Simulation summary

According to HSE06-D3(BJ)//r²SCAN+rVV10 with a ωB97M-V cluster correction, the reaction Ge2H5* + H* → GeH2* + GeH4(g) (elimination from an adsorbed fragment; the group's GeH3 leaves with the other site's H, and its Ge atom bonds to that site) at the two atoms of one dimer (Si-Ge2H5 and Si-H) on otherwise hydrogen-terminated Si(001)-2×1 surface (2.36 nm² surface cell) (remark: not checked against measurements; a higher saddle may lie on the way; other bonds change too; the saddle covers only part of the step) has a back-reaction barrier from the surface-bound products of 1.36 eV.
At the rev-vdW-DF2//r²SCAN+rVV10 level, the reaction O(surface) + Br2(g) → 2 Br(surface) + 1/2 O2(g) on clean SrO-terminated tetragonal SrTiO3(001) surface after substitution of 2.5 O nm⁻² by 2 Br each (surface unit cell of 1.21 nm²) (remark: not checked against measurements; a rebuilt layer, which a real surface needn't reach) shows a ΔE_r averaged over coverage from 0 to this value of -1.44 eV.
At the RPBE//r²SCAN+rVV10 level, initially bare Pd(111), after adsorbing 22.9 O per nm² (0.79 nm² cell) (remark: a rebuilt layer, which a real surface needn't reach; its electronic state is in doubt; r2SCAN+rVV10 missed its lab check on level shifts; r2SCAN+rVV10's magnetism here may be an artefact) shows an electron work function of 5.88 eV and a ΔΦ relative to the unmodified surface of 0.86 eV.
According to PBEsol ΔSCF on r²SCAN+rVV10 geometries, a C atom (in C2H5; bonded to 3 H and C) of reacted AlEt3 (split into C4H10Al (on Ga and O) and C2H5 (on Ga)) on clean (010) surface of β-Ga2O3 (surface concentration Γ = 0.73 nm⁻²) (remark: its lab check passed, but had no case like this; the surface is metastable, as it has a lower form; other products may be lower) has an E_B(C 1s) (adsorbate-free surface E_vac = 0, calibrated to one experimental line) of 290.39 eV.
At the DFT-HSE06 level, F on O's site next to Mg on Sc's site in cubic Sc2O3 in Ia-3 (in its lowest form at each charge) (remark: not checked against measurements) shows an Ω_rel at q = 0 of -0.9 Å^3, a (dE_f/dε_∥)_min over orientations, (001) biaxial strain, tension positive, q = 0 of 6 meV/%, a largest (most positive or least negative) strain derivative of the formation energy among defect orientations, (001) biaxial tension, q = 0 of 18 meV/%, a dE_f/dε for uniaxial stress ∥ [110] (ε > 0 in tension, q = 0, min. over orientations) of -4 meV/% and a strain derivative of the defect formation energy for uniaxial stress along [110] (tensile strain positive), charge state 0, maximum over defect orientations of 11 meV/%.
According to rev-vdW-DF2, the gas–solid reaction Mo(PF3)6(g) + Si2Cl6(g) + 3 H2(g) -> MoSi2(s) + 6 PF3(g) + 6 HCl(g) (remark: this method missed its lab check, putting depositions too far uphill) has a free energy change of the reaction at 200 °C, 1 bar of each gas of 0.13 eV, a free energy change of the reaction at 300 °C, 1 bar of each gas of -1.00 eV and a free energy change of the reaction at 400 °C, 1 bar of each gas of -2.10 eV.
According to DD-r²SCAN, a Hf vacancy (V(Hf)) in ordered Hf0.5Zr0.5O2 in Pc, no. 7 (total magnetization (μB): 1 for q = -3, 0 for q = -4) (remark: one charge is never the lowest (negative U)) has a generalised configuration coordinate offset ΔQ between the -3 and -4 charge states of 3.44 amu^½ Å and a peak atomic displacement for the -3/-4 charge-state pair of 0.30 Å.
At the r²SCAN on r²SCAN+rVV10 geometries level, a C atom (in C4H10AlO; bonded to 3 H and Al) of the adsorbed product of the step N-H* + AlMe2(OiPr) → N-AlMe(OiPr)* + CH4 on α-cristobalite SiO2(101) with 4.9 NH2 per nm² (coverage 0.61 per nm²) (remark: one of several forms of this termination; the surface is metastable, as it has a lower form; the product may have lower forms) shows a C Bader charge (ground state) of -0.69 e, a final-state partial charge on C from Bader analysis, including the charge of the core hole of -1.33 e and a Bader electron gain ΔN of the adsorbate in response to core ionization (overestimates the transferred charge) of 0.10.
According to RPBE, Nb interface diffusion at the Cu(111) ∥ β-Si3N4(0001) CSL interface (9:1 coincidence cell, rotation angle 0°, Si3N4 strained by -0.3% and -0.3%) (remark: the same calculation in r2SCAN missed its lab check; an idealized interface; may depend on the cell's width) has a diffusion barrier of the Nb interstitial or interstitialcy along [-101] of 0.65 eV and a diffusion barrier of the Nb interstitial or interstitialcy along [1-21] of 0.65 eV.
At the rev-vdW-DF2 level, CH adsorbed on the Si-terminated Mo3Si(110) surface pre-covered by 11.8 N nm⁻² (1.35 nm² surface supercell) (remark: the surface itself rearranges; the layer rearranges into a higher form than its reference, and a lower one may exist; the layer has a lower arrangement that the search missed; may include a further rebuilding of the surface) shows a net atoms-in-molecules (AIM) charge of the adsorbate of -1.75 e, a Δφ on adsorption of 0.10 eV and an upper end of the adsorbate's harmonic vibrational spectrum of 3015 cm^-1.
At the transition-state theory on r²SCAN+rVV10 with RPBE's prefactor level, an isolated Mn adatom at the A step of stepped Ni(111) (square microfacet) (remark: this method missed its lab check on barriers) shows a downhill hop rate across the step edge, per path, 25 °C of 37000 s⁻¹, a downhill hop rate across the step edge, per path, 100 °C of 1.3e+06 s⁻¹, a downhill hop rate across the step edge, per path, 250 °C of 7.3e+07 s⁻¹ and a downhill hop rate across the step edge, per path, 400 °C of 6.8e+08 s⁻¹.
At the r²SCAN+rVV10 level, the reaction AsH3(g) + CH3* → AsH2* + CH4(g) (exchange with a surface group; the molecule's H atom bonds to the surface group's C atom, and the rest of the molecule stays on the surface) at a surface Ga atom on GaSb (110) surface, otherwise clean (Sb-H at a neighbouring site, 1.58 nm² periodic surface cell) (remark: not checked against measurements) shows a binding energy before reaction (negative if bound) of -0.68 eV, an energy of the separated products relative to the separated reactants of -0.95 eV, a reaction energy from separated reactants to adsorbed products, before desorption of -1.16 eV and an energy cost of desorbing the gaseous product from the surface of 0.21 eV.
According to binary-encounter-Bethe (BEB) theory on G0W0 levels//ωB97X-D3(BJ), gaseous TaCl3(OiPr) (name: trichloro(isopropoxo)tantalum) (remark: not checked against measurements) has a total EI cross section (50 eV) of 23.8 Å², a total EI cross section (70 eV) of 25.1 Å², a total EI cross section (100 eV) of 24.3 Å², a total EI cross section (200 eV) of 19.1 Å², a total EI cross section (500 eV) of 11.1 Å² and a total EI cross section (1000 eV) of 6.73 Å².
According to DFT-r2SCAN, an H atom (neighbours Zn at 1.82 Å (which has 3 O), Zn at 1.87 Å (3 O), In at 1.97 Å (5 O); nearest O at 2.70 and 2.73 Å) at an O vacancy holding two H (charge 0; as two H on metals; the missing O was bonded to 1 In and 3 Zn; nearest metals Zn at 1.8 Å, In at 1.9 Å, Zn at 2.0 Å, Zn at 3.2 Å and Zn at 3.2 Å) in amorphous InGaZnO4 of low density (4.75 g/cm³) (remark: such values missed their lab check, which had only other elements; a learned potential made the glass; includes a lasting rearrangement of the glass) has a quadrupolar coupling C_Q(²H) of -0.040 MHz and a quadrupolar asymmetry parameter η_Q of 0.80.
According to r²SCAN+rVV10, the HMDS molecule on a clean Al(111) surface (molecular adsorption, coverage 0.91 nm⁻²) has a closest-contact distance between adsorbate H and surface Al atoms not bonded to each other of 3.00 Å.
According to RPBE on r²SCAN geometries, Zr on Si's site in Pd2Si in P-62m (the lowest of the inequivalent sites, rich limits set by the pure elements or spontaneous vacancies, ignoring other compounds) (remark: not checked against measurements) has a solution energy of Zr under Pd-rich conditions, relative to bulk Zr of -1.56 eV and a solution energy of Zr under Si-rich conditions, relative to bulk Zr of 0.43 eV.
According to r²SCAN on HSE06 geometries, Be on Si's site next to Sc on Si's site in 4H-SiC in P63mc (4H polytype, charge 0, spin 1/2, on the quasi-cubic site of Si and the quasi-cubic site of Si, about C1 symmetry, nucleus: C with 4 Si at 1.88 to 1.89 Å, 2.88 Å from the atom with the most spin) (remark: in a test radical the isotropic part was over 25% off the all-electron value) has an isotropic HFCC for ¹³C of 14.4 MHz and a ¹³C anisotropic hyperfine parameter b (A∥ = a + 2b) of 3.97 MHz.
At the DFT-PBEsol level, Nb ad-cluster of 3 atoms on Rh(111) (lowest in energy among the flat-lying isomers) shows a minimum Nb–Nb distance within the cluster of 3.12 Å, a nearest-neighbour distance to surface Rh of 2.31 Å, a net atomic charge summed over the cluster, Bader method of 2.38 e, a sum of the Hirshfeld spin moments of the cluster atoms of 0.0 μ_B and a cluster–support adhesion energy, E_adh (gas-phase cluster fixed in the adsorbed geometry as reference, positive for binding) of 17.26 eV.
At the harmonic transition-state theory on RPBE//rev-vdW-DF2 level, Si3H8* + I* → SiH3SiH2SiH2* + HI* at the Si-terminated (10-12) facet of NbSi2 with 5.2 I per nm² already preadsorbed (1.53 nm² surface supercell) (remark: an adsorbed state may be short-lived; the barrier may be too high, as the path starts above the reactants' lowest state; the surface itself rearranges) shows a log10 k_fwd (s⁻¹ per site, unit coverages) at 200 °C of -7.4, a log10 k_fwd (s⁻¹ per site, unit coverages) at 300 °C of -4.1 and a log10 k_fwd (s⁻¹ per site, unit coverages) at 400 °C of -1.7.
According to DFT-r2SCAN, diffusion of the interstitial N in bulk RuAl (remark: this method missed its lab check) has a migration energy barrier of 1.97 eV.
At the DFT-HSE06 level, a complex of two neighboring O_Te defects, one in each Te plane, in free-standing single-layer 2H-MoTe2 (remark: not checked against measurements) shows a neutral defect formation energy referenced to O2 gas and solid Te of -3.24 eV.
At the HISS + one-dimensional multiphonon theory with HSE06 coupling level, an interstitial Rh atom (Rh(i)) in zinc-blende gallium arsenide in F-43m, no. 216 (total magnetization (μB): 2 for q = +1, 1 for q = 0) (remark: from an extrapolated curve; other routes probably dominate; such values missed their lab check badly, and real capture can be far faster) shows a direct MPE hole capture cross section at room temperature (initial charge 0) of 1.1e-22 cm².
According to r²SCAN on r²SCAN+rVV10 geometries, a surface Co atom (bonded to 9 Co, and to F of the adsorbate; 0.2 Å above the adsorbate-free surface's top heavy atom; one of 2 alike) beside intact adsorbed HfF4 on bare Co(0001) (coverage 1.19 per nm²) has a Co Bader charge (ground state) of 0.19 e, a final-state partial charge on Co from Bader analysis, including the charge of the core hole of 0.07 e, a local spin moment m_s(Co) in the ground state of 1.91 μ_B and a μ_spin(Co) with the core hole of 0.58 μ_B.
At the PBE0-D3(BJ)//ωB97X-D3(BJ) level, the gas-phase oxidative addition Ir(CH2CHCH2)(CO)3 + SiH4 → IrH(CH2CHCH2)(SiH3)(CO)3 (remark: the same calculation in ωB97M-V missed its lab check on transition metals' reaction enthalpies) shows a ΔH of reaction at 298 K of -38.5 kJ/mol.
At the harmonic transition-state theory on RPBE//rev-vdW-DF2 level, the reaction H2O* + O* → 2 OH* on Al/Co-terminated CoAl(110) precovered with 6.6 AlCl per nm² (0.91 nm² surface supercell) (remark: an adsorbed state may be short-lived) shows a log10 k_fwd (s⁻¹ per site, unit coverages) at 200 °C of 10.0, a log10 k_fwd (s⁻¹ per site, unit coverages) at 300 °C of 10.3 and a log10 k_fwd (s⁻¹ per site, unit coverages) at 400 °C of 10.6.
According to HSE06 on r²SCAN geometries, an O atom (of a hydroxyl; neighbours Ga at 1.92 Å (which has 4 O), In at 2.17 Å (6 O), In at 2.46 Å (6 O); H at 0.998 Å; 1.0 Å from the defect) at interstitial H (charge +1; as a hydroxyl; nearest metals Ga at 2.5 Å, In at 2.6 Å, Ga at 2.6 Å, In at 2.7 Å and In at 2.8 Å) in amorphous In-Ga-Zn oxide (In:Ga:Zn = 3:2:1) (remark: such values missed their lab check; a learned potential made the glass) has a ¹⁷O QCC (C_Q) of -4.37 MHz and a quadrupolar asymmetry parameter η_Q of 0.48.
At the DD-r²SCAN level, an Ir substitutional on Ti (Ir(Ti)) in rutile titanium dioxide (total magnetization (μB): 2 for q = +3, 3 for q = +2) (remark: the spin is unsure; depends on the cell's size; such values missed their lab check) shows an E(q = +3, R_eq of q = +2) − E(q = +3, R_eq of q = +3) of 0.57 eV, a HR factor, q = +3, starting at the q = +2 geometry of 9.2, an effective phonon frequency ħΩ for charge state +3 in the +3/+2 configuration coordinate diagram of 48 meV, an E(q = +2, R_eq of q = +3) − E(q = +2, R_eq of q = +2) of 0.60 eV, a HR factor, q = +2, starting at the q = +3 geometry of 9.6 and an effective phonon frequency ħΩ for charge state +2 in the +3/+2 configuration coordinate diagram of 50 meV.
According to HISS, Mg on Ga's site near the interface of amorphous SiO2 on amorphous InGaZnO4 (2.7 Å into the amorphous InGaZnO4 from interface 1) (remark: one site in one model; a metastable level in HSE06; involves a charge at which the stack's own anions bond to each other; the same calculation in HSE06 missed its lab check) has a (+1/0) charge transition level above the VBM of amorphous InGaZnO4 of 1.71 eV.
According to DFT-PBEsol, antipolar orthorhombic (Pbca) ZrO2 with N on 3.12% of the anion sites and F on 3.12% of the anion sites (σ = 0, Zr32O60N2F2 supercell) (remark: not checked against measurements) has an energy relative to the polar orthorhombic Pca2_1 phase of -12.4 meV per formula unit.
According to optB88-vdW on rev-vdW-DF2 geometries, an ordered monolayer of the thiol C4H10S (R-SH → RS* + ½ H2, R = butyl) on clean β-Mo2N-structure W2N(001), tetragonal phase (3.64 molecules/nm², 2 per cell) (remark: not checked against measurements; noisy by about 0.05 eV) has a substrate work function before coating of 4.23 eV.
At the optB88-vdW//rev-vdW-DF2 level, the reaction AlCpCl2* → AlCl2* + (Cp)* on Al/Rh-terminated RhAl(110) (remark: the same calculation in rev-vdW-DF2 missed its lab check; an adsorbate's ring lies on the surface, and has nearly left its metal) shows a barrier height from the adsorbed reactant to the transition state of 0.24 eV.
At the r²SCAN+rVV10 on rev-vdW-DF2 geometries level, an ordered monolayer of the carboxylic acid C7H5F9O2 (R-COOH → RCOO* + H*, R = 1H,1H,2H,2H-perfluorohexyl, H* on a surface anion) on pristine (001) facet of monoclinic-phase HfO2 (3.79 molecules/nm², 1 per cell) (remark: not checked against measurements; the surface may rebuild to a lower form; includes a rearrangement of the surface) shows a reaction energy per molecule relative to the uncoated surface and gas-phase molecules (negative = favorable) of -3.21 eV.